Task: estimate the HSE06 (relaxed in HSE06) + transition-state theory with r2SCAN prefactors result for oxygen vacancy in amorphous mixed Ga–Zn oxide, metal ratio Ga:Zn = 1:2 (156-atom sample no. 3) (remark: a learned potential made the glass; not checked against measurements; corrected for the glass's own relaxation).
Answer: lg(D / cm² s⁻¹) at 100 °C, Fermi level at EC, with trapping at charge 0 -26.5, lg(D / cm² s⁻¹) at 200 °C, Fermi level at EC, with trapping at charge 0 -20.9, lg(D / cm² s⁻¹) at 300 °C, Fermi level at EC, with trapping at charge 0 -17.2 and lg(D / cm² s⁻¹) at 400 °C, Fermi level at EC, with trapping at charge 0 -14.6

Q: What does HSE06 on r2SCAN geometries give for Zr-substituted InGaZnO4 (R3m, 25% of the In sublattice, 3.1×10²¹ cm⁻³) (crystal with Ga and Zn in separate layers, periodic array of neutral dopants, at the undoped r2SCAN lattice, no spin-orbit coupling) (remark: not checked against measurements)?
A: The height of the Fermi level above the conduction band bottom in the undoped crystal with the same free-electron density and a uniform neutralising background is 2.116 eV.

Q: What does detailed balance with unit sticking on r2SCAN+rVV10//rev-vdW-DF2 give for C2H6 on the (10-11) surface of ruthenium (remark: the same calculation in rev-vdW-DF2 missed its lab check on binding energies)?
A: The desorption rate constant at 200 °C, log10(k/s⁻¹) is 9.6, the desorption rate constant at 300 °C, log10(k/s⁻¹) is 10.4 and the desorption rate constant at 400 °C, log10(k/s⁻¹) is 10.9.

Q: What does DD-r2SCAN give for the platinum interstitial in α-quartz silicon(IV) oxide (space group P3_221) (net spin 0 μB at charge 0 and 1 μB at charge -1) (remark: one charge is never the lowest (negative U); one vibration describes it poorly; such barriers missed their lab check, and real ones can be far lower)?
A: The classical barrier for electron capture at charge state 0 (configuration-coordinate diagram) is 0.00 eV and the Marcus activation energy for electron capture by the defect in charge state 0 is 0.00 eV.